Computed values

[r²SCAN ΔSCF on r²SCAN+rVV10 geometries] La2O3(0001) (hexagonal, hydroxylated, 10.0 OH/nm²), surface O atom (bonded to 2 H and La; donating 2 H bonds to O; 0.5 Å above the adsorbate-free surface's top heavy atom) beside reacted acetylacetone (enol) (split into C5H7O2 (on La) and H (on O)), coverage = 0.83/nm2 (remark: its lab check passed, but had no case like this; one of several forms of this termination; the surface is metastable, as it has a lower form; other products may be lower; a little less sure, as it converged slowly): core-level O 1s binding energy (from the vacuum level of the adsorbate-free surface, calibrated to one measured line) = 536.41 eV
[r²SCAN+rVV10] GaAs(100)-(2×2), ending in As-S pairs, band of the As-S stretch of S bonded to As and two Ga (one mode per cell), computational cell 1.3 nm² in area: harmonic wavenumber = 301 cm-1
[r²SCAN+rVV10] Si(110) covered with hydrogen except at the reacting site, band of the bend of SiH bonded to three Si (2 modes per cell) at the reacting site after the step GeH4(g) → GeH3* + H* (at two bonded surface atoms (bare Si and bare Si)), computational cell 1.3 nm² in area (remark: not checked against measurements; the product may have lower forms): infrared intensity (per cell, field normal to the surface) = 1.5 km/mol
[optB88-vdW//rev-vdW-DF2] reaction Si3H8* → SiH3SiH2SiH2* + H* on Si-terminated C54-TiSi2(111) precovered with 3.9 (Cp) per nm², slab area 1.82 × 10⁻¹⁴ cm² per cell (remark: the same calculation in rev-vdW-DF2 missed its lab check on clean surfaces' barriers; the layer has a lower arrangement that the search missed; the barrier may be too high, as the path starts above the reactants' lowest state; the barrier may be too low, as DFT didn't follow the whole path): energy of the transition state relative to the gas-phase reactant = 1.16 eV
[hybrid DFT (HSE06)] regular Zr-O bond in the interfacial region of orthorhombic Hf0.5Zr0.5O2(100) on amorphous SiO2, 0.6 Å into the orthorhombic Hf0.5Zr0.5O2 from interface 1, total charge 0, reaction: Zr-O + H2O → Zr-OH + H-O (remark: one path at one site in one model; a route with other bond changes is lower; not checked against measurements): forward barrier = 0.27 eV, reverse barrier = 0.68 eV
[DFT (LDA)] wurtzite GaN with 12.5% Mg and 4.17% W on the cation sublattice, stress-free, single Ga40Mg6W2N48 special quasirandom structure, lowest-barrier path found without constraints for polarization reversal in 48 formula units (remark: not checked against measurements): switching barrier = 101.1 meV per formula unit
[DD-PBE0 on HSE06 geometries] monoclinic HfO2 (space group P21/c), carbon at the oxygen position next to titanium at the hafnium position, charge -1, spin 1/2, on the O site with 4 Hf at a mean 2.20 Å, about C1 symmetry, nucleus: Ti with 6 O at 1.93 to 2.36 Å and 1 C at 1.98 Å, part of the defect, 1.98 Å from the atom with the most spin (remark: this charge is never the stable one): net spin on the atom (in its Voronoi cell) = -0.028 electrons
[rev-vdW-DF2 with spin-orbit coupling] a bilayer of H-MoSeTe (Se-Mo-Te from the bottom) in AbA CbC stacking, sites lettered from the bottom, anions in capitals (remark: not checked against measurements): valence band maximum relative to the vacuum above (at K) = -4.358 eV, share of the valence band maximum on layer 1 from the bottom = 99 %, share of the valence band maximum on layer 2 from the bottom = 1 %, conduction band minimum relative to the vacuum above (at K) = -3.651 eV, share of the conduction band minimum on layer 1 from the bottom = 0.00 %, share of the conduction band minimum on layer 2 from the bottom = 100 %